First-principles data

We ran DFT-HSE06 on orthorhombic YSc₂N₃ in No. 63 and found that its computed smallest direct gap is 1.528 eV.
When P(S) (site 2 of 3) in tetragonal MgCd₄S₅ in No. 119 (substituted fraction x = 1/15) is calculated with DFT-HSE06, the computed widest gap near the Fermi level is 2.057 eV and the computed gap between filled and empty levels is 0.000 eV.
When monoclinic Hf₅TiSi₆ in No. 5 is calculated with DFT-r2SCAN, the transverse speed of sound in a polycrystal is 3.300 km/s and the elastic Debye temperature is 427.3 K.
When Sr2CdPAs in Cmc21 is calculated with HSEsol, the computed band gap is 1.2 eV.